Formula  Symmetry  System  Functional  Remark  Result  observed
theta-Al<sub>2</sub>O<sub>3</sub>  -  sulfur interstitial defect (S<sub>i</sub>), in the lowest-energy configuration along its migration path  GGA-PBEsol  not checked against measurements  relaxation volume ΔV<sub>rel</sub> of the 0 charge state 16.1 Å³  -
initially bare Ru(0001), then modified (added Cl: 1.3 per nm²)  -  recoil ejection of RuCl from the surface, kick along the outward normal to the group fragment of 1 Ru and 1 Cl as a whole with ligands that it shared with its neighbours, which has 9 Ru-Ru and 2 Cl-Ru bonds to the surface and whose Ru lies 1.95 Å below the highest atom, 0.76 nm² cell at 0 K, one trajectory after a recoil of 8.844 eV  r2SCAN molecular dynamics  -  greatest force pulling the fragment of 1 Ru and 1 Cl back 3.26 eV/Å; rise of the fragment of 1 Ru and 1 Cl at the greatest force 0.54 Å; angle of its flight from the normal (as the fragment of 1 Ru and 1 Cl comes clear) 73 degrees; kinetic energy of its lateral motion (as the fragment of 1 Ru and 1 Cl comes clear) 0.01 eV; kinetic energy of its rotation and vibration (as the fragment of 1 Ru and 1 Cl comes clear) 0.16 eV; kinetic energy of the slab (as the fragment of 1 Ru and 1 Cl comes clear) 0.18 eV  -
initial complex formed between TaI<sub>5</sub> and PH<sub>3</sub> in the gas phase before protolytic cleavage to Ta(PH<sub>2</sub>)I<sub>4</sub> and HI  -  singlet state  ωB97M-V//ωB97X-D3(BJ)  not checked against measurements  ΔH_298 with respect to the isolated reactants -72.3 kJ mol⁻¹  -
h-BN  -  vacancy–silicon complex (VN–SiB), at the measured lattice, charge -1, spin 1/2, about C2 symmetry, nucleus: N with 3 B at 1.40 to 1.44 Å, 2.76 Å from the atom with the most spin, mean of 2 alike  DD-PBE0 on HSE06 geometries  -  isotropic ¹⁴N hfcc 2.81 MHz; nitrogen-14 anisotropic hyperfine parameter (A∥ − a)/2 1.29 MHz; ¹⁴N NQCC 0.59 MHz; net unpaired spin inside the atomic Voronoi polyhedron 0.018 electrons  -
gaseous Sc(iPr)Cl2  -  name: dichloro(isopropyl)scandium  ωB97M-V//ωB97X-D3(BJ)  not checked against measurements  vertical ionisation energy (VIE) 8.82 eV; IE_ad (rearranged cation structure) 8.01 eV; EA (vertical) 0.68 eV; EA (adiabatic, to the rearranged anion) 1.20 eV; anion vertical detachment energy (after anion rearrangement) 1.59 eV  -
F-terminated Si(100)-(2×1) (one F per dimer atom)  -  N atom (in H8NSi3; bonded to 3 Si) of reacted trisilylamine (split into FH8NSi3 (with F from the slab, with no bond to the surface) and H (on Si)), coverage 0.85 × 10¹⁴ cm⁻²  PBEsol ΔSCF on r2SCAN+rVV10 geometries  its lab check passed, but had no case like this; other products may be lower  N 1s core ionization energy (relative to the vacuum level of the surface with no adsorbate, calibrated using one experimental peak) 403.78 eV  -
acetylacetone (enol) adsorbed on AlN(10-10), with one F on each top Al and one H on each top N  -  coverage 1.08 × 10¹⁴ cm⁻², molecular state  ωB97M-V//r2SCAN+rVV10  not checked against measurements  adsorption energy (negative if bound) -0.82 eV  -
amorphous Ga-Zn mixed oxide with a molar Ga-to-Zn ratio of 1:1  -  O atom (bonded to 1 Ga and 2 Zn; 3.93 Å from the defect) at an O vacancy (charge +2; the missing O was bonded to 2 Ga and 1 Zn; nearest metals Ga at 2.0 Å, Ga at 2.1 Å, Zn at 2.1 Å, Ga at 2.2 Å and Ga at 3.2 Å)  r2SCAN meta-GGA  such values missed their lab check; a learned potential made the glass; includes a lasting rearrangement of the glass  ¹⁷O QCC (C_Q) 5.54 MHz; EFG asymmetry parameter η 0.37  -
W(833) slab  Im-3m  unreconstructed (211) vicinal  LDA on rescaled PBEsol geometries  not checked against measurements  γ<sub>surf</sub> 4.1 J/m^2  W (Im-3m): mean surface energy = 2.8 J/m² (solid-vapor surface)
amorphous In-Ga-Zn oxide (In:Ga:Zn = 1:1:2)  -  Zn atom (bonded to 4 O; to 5 O without the defect; 2.40 Å from the defect) at an O vacancy holding one H (charge -1; as H on metal; the missing O was bonded to 1 In, 1 Ga and 1 Zn; nearest metals Ga at 1.7 Å, In at 2.2 Å, Zn at 2.4 Å, Zn at 3.1 Å and Zn at 3.2 Å)  r2SCAN meta-GGA  such values missed their lab check; a learned potential made the glass; it may ionize in a larger cell; metals trap two of the electrons, and in HSE06 such forms are almost never as stable as charge +1  QCC C_Q for Zn-67 34.8 MHz; EFG asymmetry parameter η 0.57  -
germanium at the coincidence-lattice interface of molybdenum (110) with the nitrogen-terminated (111) face of TiN  -  most compressed Mo site, solute density 1/0.98 nm⁻², coincidence cell 14:13, twist 0.8°, ε(TiN) = 0.2%, -2.7%  r2SCAN meta-GGA  not checked against measurements; an idealized interface, with no sites tried inside the TiN  impurity segregation energy with respect to the substitutional position in bulk Mo (negative = attractive) 1.96 eV  -
sphalerite-structure Al<sub>0.67</sub>Sc<sub>0.33</sub>N:(Zn,Si) with 4.17 at.% Zn and 4.17 at.% Si relative to all cations  -  0 GPa, Al<sub>28</sub>Sc<sub>16</sub>Si<sub>2</sub>Zn<sub>2</sub>N<sub>48</sub> quasirandom supercell, single configuration  HSE06 on r2SCAN+rVV10 geometries  not checked against measurements  relative energy with respect to the wurtzite phase 94.8 meV per formula unit  -
SiC  F-43m  P_C at the C core of the 90° Shockley partial dislocation, Burgers vector 1/6⟨112⟩, line along ⟨110⟩, glide plane (111), core structure: glide set, with the double-period reconstruction, one defect per 12.3 Å of line  dielectric-dependent r2SCAN hybrid on r2SCAN geometries  the same calculation in r2SCAN missed its lab check in Si  binding energy to the dislocation in charge state +1 (positive = attractive) 1.81 eV  -
interstitial H in the HfO<sub>2</sub>/Si(001) interface region  -  0.1 Å into the amorphous HfO2 from interface 2, the lower (001) face of Si against HfO2, bonded to 2 Si at charge +1, bonded to 1 Si at charge -1  HSE06 hybrid DFT  one site in one model  total spin magnetisation in charge state +1 0.00 μB; shortest bond length of the H atom, to Si, charge state +1 1.598 Å; IAO-based partial atomic charge on H at total charge +1 -0.15 e  -
H/Si<sub>0.5</sub>Ge<sub>0.5</sub>(100)-(2×1) with 1 H on every dimer atom  -  reaction Si-H* + SiH3(NiPr2) → Si-SiH3* + HNiPr2 (ligand exchange on a hydrogen-ended surface), 1.22 nm² supercell  ωB97M-V//r2SCAN+rVV10  not checked against measurements; a higher saddle may lie on the way; one random arrangement of the alloy; the by-product is still bonded  reverse activation barrier measured from the adsorbed final state 0.51 eV  -
a-InGaZnO (In:Ga:Zn = 4:1:1)  -  In atom (bonded to 5 O; 2.60 Å from the defect) at interstitial H (charge +1; as a hydroxyl; nearest metals Zn at 2.5 Å, In at 2.6 Å, In at 2.6 Å, In at 3.3 Å and Zn at 3.4 Å)  LAK on r2SCAN geometries  such values missed their lab check, which had only other elements; a learned potential made the glass  C_Q(¹¹⁵In) 184 MHz  -
AlAs  F-43m  primary Al recoil, primary knock-on atom with 4 bonds to As, directed along [-1 0.15 0.55], 46° from head-on with a bonded neighbor, aimed 1.1 Å wide of the As atom 4.6 Å ahead, 144-atom system at 0 K  r2SCAN molecular dynamics  not checked against measurements  E<sub>stored</sub> (relaxed defects, E<sub>PKA</sub> = 29.7 eV) 11.86 eV  -
wurtzite GaN  -  vacancy–indium complex (VN–InGa), charge +2, spin 1/2, about Cs symmetry, nucleus: Ga with 4 N at 1.92 to 1.99 Å, 6.33 Å from the atom with the most spin, mean of 2 alike  HSE06 hybrid DFT  rough, as it's sensitive to the k-mesh; the isotropic part lacks core polarization  ⁶⁹Ga isotropic hyperfine coupling 14.8 MHz; ⁶⁹Ga anisotropic hyperfine parameter b (A∥ = a + 2b) 0.96 MHz  -
amorphous In-Ga mixed oxide with a molar In-to-Ga ratio of 1:5  -  Ga atom (neighbours O at 1.78, 1.79 and 1.87 Å; nearest metal Ga at 2.73 Å; 1.78 Å from the defect) at an O vacancy with one H 3.9 Å away (charge 0; as H on metal; the missing O was bonded to 1 In and 2 Ga; the metals nearest to the vacant site are Ga at 1.8 Å, In at 1.8 Å, Ga at 2.3 Å, In at 3.3 Å and Ga at 3.5 Å)  LAK on r2SCAN geometries  not checked against measurements; a learned potential made the glass; the isotropic part lacks core polarization; this form is never the stable one in HSE06  Fermi contact term of the ⁶⁹Ga nucleus 421 MHz; principal value of A(⁶⁹Ga) with the smallest magnitude 376 MHz; principal ⁶⁹Ga HFCC (middle in magnitude) 383 MHz; largest-magnitude ⁶⁹Ga A-tensor principal component 504 MHz  -
GaP  F-43m  primary Ga recoil, 4 P nearest neighbours, 144-atom supercell at 0 K, initial velocity ~3° from [110] and 38° from the vector to one of those neighbours, aimed to pass 0.2 Å from the Ga atom 3.9 Å ahead  r2SCAN molecular dynamics  not checked against measurements  threshold displacement energy for any permanent damage 13.7 eV; TDE for Frenkel pair production (PKA or any other atom) 13.7 eV  -
amorphous In-Ga-Zn oxide (In:Ga:Zn = 1:2:1)  -  O atom (bonded to 2 In, 1 Ga and 1 Zn; 2.68 Å from the defect) at an O vacancy holding one H (charge +1; as H on metal; the missing O was bonded to 1 In and 2 Ga; nearest metals Ga at 1.8 Å, In at 2.3 Å, Zn at 2.8 Å, Zn at 2.8 Å and Zn at 3.1 Å)  r2SCAN meta-GGA  such values missed their lab check; a learned potential made the glass  ¹⁷O QCC (C_Q) 2.28 MHz; EFG asymmetry parameter η 0.66  -
O/Ir(100) adlayer system with atomic O  -  supercell area of 1.19 nm²  r2SCAN+rVV10//rev-vdW-DF2  -  average formation energy per adsorbate at a coverage of 0.8 nm⁻², relative to gas-phase O<sub>2</sub> -2.18 eV; average formation energy per adsorbate at a coverage of 2.5 nm⁻², relative to gas-phase O<sub>2</sub> -2.22 eV; average formation energy per adsorbate at a coverage of 5.0 nm⁻², relative to gas-phase O<sub>2</sub> -2.24 eV; average formation energy per adsorbate at a coverage of 7.6 nm⁻², relative to gas-phase O<sub>2</sub> -2.14 eV; average formation energy per adsorbate at a coverage of 10.1 nm⁻², relative to gas-phase O<sub>2</sub> -1.93 eV; average formation energy per adsorbate at a coverage of 13.4 nm⁻², relative to gas-phase O<sub>2</sub> -1.78 eV  -
GaAlAs<sub>2</sub> in the P-4m2 structure with 3.12% substitution of Ga by Zn (3.4×10²⁰ cm⁻³)  -  ordered alloy, periodically repeated neutral dopants, lattice constants fixed at the undoped r2SCAN values, no SOC  r2SCAN meta-GGA  not checked against measurements  doping-induced shift of the lowest level of the split conduction band edge 0.030 eV; spectral weight of the lowest CBM-derived level 89 %; doping-induced energy shift of the second level from the bottom of the split CB edge manifold 0.127 eV; spectral weight of the second-lowest CBM-derived level 9 %  -
ZB InP  -  carbon substitutional on indium (CIn), q = -1, C relaxed off-site, no electron–phonon scattering  r2SCAN + T-matrix and Boltzmann transport  this method missed its lab check on dopants that give free carriers; the defect's scattering is probably a little low; rough, as its electronic state depends on the k-points  phononic thermal conductivity at room temperature with 1 × 10¹⁷ defects per cubic centimeter 63.8 W/(m K); phonon heat conductivity for 1 × 10¹⁸ defects per cubic centimetre at room temperature 60.3 W/(m K); phonon thermal conductivity at room temperature and a defect density of 1 × 10¹⁹ cm⁻³ 42.9 W/(m K); 300 K lattice thermal conductivity at a defect density of 1E20 cm-3 19.4 W/(m K); phonon heat conductivity for 1 × 10²¹ defects per cubic centimeter at room temperature 8.03 W/(m K)  -
reaction Cu(dmap)2* → Cu(dmap)* + dmap* on Al-terminated θ-CuAl2(001) precovered with 1.1 dmap per nm²  -  1.83 nm² cell, dmap: 1-dimethylamino-2-propoxide  RPBE//rev-vdW-DF2  the surface itself rearranges; it binds differently on the clean surface; the clean surface's value is doubtful  coverage-induced shift of the transition-state energy from its clean-surface value, both relative to the gas phase 1.03 eV  -
N dangling bond backed by two Si in which S replaces the N, close to the interface of Si<sub>3</sub>N<sub>4</sub> and the polar faces of GaN  -  2.5 Å from the N-face GaN (000-1) interface (interface 2) into the amorphous Si<sub>3</sub>N<sub>4</sub>  r2SCAN meta-GGA  one site in one model; a metastable level in HSE06; the glass itself may hold the carrier; the same calculation in HSE06 missed its lab check  ε(+2/+1) − E<sub>VBM</sub>, GaN 0.73 eV; ε(+1/0) − E<sub>VBM</sub>, GaN 0.94 eV  -
O₂Si≡Si• centre near the SiO<sub>2</sub>/Si(110) interface  -  1.4 Å into the amorphous SiO2 from interface 1, total charge 0, reaction: Si-H + HCl → Si-Cl + H2  r2SCAN+rVV10 + transition-state theory with a kT/h prefactor  one path at one site in one model; the products have a lower arrangement; not checked against measurements  log10 of the ZPE-corrected reverse rate constant in s⁻¹ at 125 °C -7.4; log10 of the ZPE-corrected reverse rate constant in s⁻¹ at 400 °C 1.1  -
HfZrO4  Pc  Ga on Hf's site next to a vacancy of O, on the O site with 2 Hf + 1 Zr neighbours at a mean 2.11 Å, net spin 1 μB at charge 0 and 0 μB at charge -1  r2SCAN meta-GGA  one charge is never the lowest (negative U); this method missed its lab check  acceptor ionization energy (0/-1) 2.56 eV; (0/-1) CTL below the CBM 1.90 eV  -
the gas-phase ion-pair formation e⁻ + Co(vtms)(CO)2(NO) → Co(vtms)(CO)2⁺ + NO⁻ + e⁻  -  vtms: vinyltrimethylsilane  B2GP-PLYP-D3(BJ)//ωB97X-D3(BJ)  not checked against measurements  E<sub>th</sub> (thermochemical, 0 K) 7.77 eV  -
amorphous InGaZnO4  -  Ga atom (bonded to 4 O; 2.94 Å from the defect) at an O vacancy holding one H (charge -1; as H on metal; the missing O was bonded to 1 In, 1 Ga and 1 Zn; nearest metals Zn at 1.7 Å, In at 1.9 Å, Ga at 2.3 Å, Ga at 2.6 Å and Ga at 3.1 Å)  HSE06 on r2SCAN geometries  such values missed their lab check; a learned potential made the glass; it may ionize in a larger cell; metals trap two of the electrons, and in HSE06 such forms are almost never as stable as charge +1  nuclear quadrupole coupling constant C_Q of ⁷¹Ga -14.0 MHz  -
wurtzite ZnO  P63mc  S on O's site next to a vacancy of Zn, charge -2, Cs symmetry  RPBE at r2SCAN's lattice  -  mean separation of the defect's sulfur atom from 3 neighbouring zinc atoms 2.239 Å  -
aqueous cleavage of the Si-O bond of Si-OH at a bridgehead of the cage Si(OSiH2O)3SiH (a cluster model of SiO2) by water (helped by H3PO4)  -  with 3 extra explicit water molecules and 1 M etchant, via an associative route  ωB97M-V/C-PCM//B3LYP-D4  this method missed its lab check; the change with temperature is unreliable  log10(k<sub>Eyring</sub>/s⁻¹) per bond at 80 °C with 1 mol/L etchant -1.1; log10(k<sub>Eyring</sub>/s⁻¹) per bond at 160 °C with 1 mol/L etchant -0.7  -